Calculated properties

Mg2CdZnS4 [I-42m] / r2SCAN / Mg-projected mean phonon frequency 262 cm-1 / Cd-projected mean phonon frequency 100 cm-1 / Zn-projected mean phonon frequency 145 cm-1 / S-projected mean phonon frequency 250 cm-1
LiH2AsO4 [Pna21] / r2SCAN / Li-projected mean phonon frequency 405 cm-1 / H-projected mean phonon frequency 1563 cm-1 / As-projected mean phonon frequency 313 cm-1 / O-projected mean phonon frequency 458 cm-1
Ba2ZnB6O12 [P-1] / r2SCAN / Ba-projected mean phonon frequency 97 cm-1 / Zn-projected mean phonon frequency 184 cm-1 / B-projected mean phonon frequency 910 cm-1 / O-projected mean phonon frequency 522 cm-1
Ru2O5 [C2/m] / r2SCAN / Ru-projected mean phonon frequency 256 cm-1 / O-projected mean phonon frequency 456 cm-1
Rb4In2S5 [P-1] / r2SCAN+rVV10 / Rb-projected mean phonon frequency 70 cm-1 / In-projected mean phonon frequency 129 cm-1 / S-projected mean phonon frequency 201 cm-1
WMo3Te4S4 [P-6m2] / r2SCAN+rVV10 / phonon band centre 216 cm-1 / Debye temperature from the first moment of the phonon density of states 414 K / largest phonon band gap 29 cm-1 / E_ZPE 40.1 meV per atom / specific heat capacity at constant volume c_V (T = 298 K) 0.243 kJ/(kg K)
Cu2In2Te3S [C2] / r2SCAN+rVV10 / Cu-projected mean phonon frequency 119 cm-1 / In-projected mean phonon frequency 117 cm-1 / Te-projected mean phonon frequency 116 cm-1 / S-projected mean phonon frequency 256 cm-1
Ba4CaSe5 [R-3m] / r2SCAN+rVV10 / Ba-projected mean phonon frequency 90 cm-1 / Ca-projected mean phonon frequency 149 cm-1 / Se-projected mean phonon frequency 113 cm-1